Simulation summary

Task: estimate the revPBE result for B2 YZn.
Answer: electronic DOS in a window of about ±0.2 eV centered on the Fermi energy 1.108 states/eV per atom and avg. Fermi velocity vF 3.142 10⁵ m/s